{"compound": "AsN (arsenic nitride)", "space_group": "Cmc2₁", "method": "GLLB-SC", "calculated bandgap energy [eV]": 2.35}
{"compound": "InBi (indium bismuthide)", "system": "(100) thin film, approx. thickness 10 Å, P instead of the outermost Bi", "method": "LDA (VWN)", "remark": "doubtful", "density of states within about 0.2 eV of the Fermi energy [states/eV per atom]": 0.294}
{"compound": "C₂SiZr", "space_group": "Pmc2₁", "method": "PET-OMat-S (machine-learned potential)", "remark": "doubtful: the cell and its end members may not have kept one structure", "energy relative to the composition-weighted average of SiC and ZrC in their P63mc forms [meV/atom]": 326.6}
{"compound": "Nb (niobium)", "system": "(110) surface plane, 9.4 Å slab", "experiment": "Nb (Im-3m): mean surface energy 2.1 J/m² (high temperature, printed temperature unit doubtful)", "method": "MACE-MPA-0 (machine-learned potential)", "surface formation energy [J/m^2]": 2.04}
{"compound": "A15 IrTi₃", "space_group": "Pm3̄n", "system": "neutral vacancy on the Ir sublattice (V_Ir), supercell size: 32 atoms, chemical potential limit: Ti-rich", "method": "PET-MAD-S 1.6 (machine-learned potential)", "formation energy E_f [eV]": 2.65}
{"compound": "LaAgOS (lanthanum silver oxysulfide)", "space_group": "P4/nmm", "system": "(100) surface plane, 8.2 Å slab", "method": "DFT-PBE", "mean nearest-neighbor separation [Å]": 2.395, "height difference between the highest and lowest nuclei in the film [Å]": 6.121, "separation of the closest pair of atoms [Å]": 2.245}
{"compound": "WMo3Te8", "space_group": "P-6m2", "method": "rVV10", "calculated largest gap near EF [eV]": 0.689, "calculated HOMO-LUMO gap [eV]": 0.689}
{"compound": "BO₄Sb(110) slab", "space_group": "I4₁/amd", "system": "8.9 Å slab", "method": "DFT (r2SCAN)", "calculated bandgap energy [eV]": 2.18}
{"compound": "rock-salt tin telluride", "system": "neutral Sn antisite on the Te site (Sn_Te), supercell size: 32 atoms, chemical potential limit: Te-rich", "method": "PET-OMat-S (machine-learned potential)", "formation energy E_f [eV]": 1.85}
{"compound": "K4PtNi", "space_group": "R-3m", "method": "DFT-PBEsol", "ΔHf [eV per atom]": 0.48}
{"compound": "AgNa₃O", "space_group": "R3̄m", "method": "DFT-PBEsol", "a-axis lattice constant [Å]": 6.503, "lattice constant c [Å]": 7.960}
{"compound": "ordered GeAs₀.₅P₀.₅", "space_group": "Cm", "method": "PBE+D3(BJ)", "average layer-to-layer distance [Å]": 6.215}
{"compound": "zinc-blende SiGe", "space_group": "F-43m", "system": "(110) surface, 9.9 Å film, hydrogen-capped", "experiment": "Si0.5Ge0.5 (alloy, amorphous): optical gap 1.45 eV (film, hydrogenated a-Si,Ge:H, about 50 at.% Ge, glow discharge, Tauc plot)", "method": "HSEsol", "calculated bandgap energy [eV]": 1.68}
{"compound": "Pt10AuAlAs2", "space_group": "Pmmm", "method": "PET-MAD-S 1.6 (machine-learned potential)", "bulk modulus K [GPa]": 189}
{"compound": "PtSiTi", "space_group": "Pnma", "method": "DFT-PBE", "V/N [Å^3/atom]": 15.0}
{"compound": "Pb₄SnTe₅(112̄0) slab", "space_group": "R3̄m", "system": "9.1 Å slab", "method": "PET-OMat-S (machine-learned potential)", "surface formation energy [J/m^2]": 0.18}